Calculated properties

formula	symmetry	theory	calculated VBM–CBM gap [eV]
LuNbO4	I41/amd	HSE06	5.7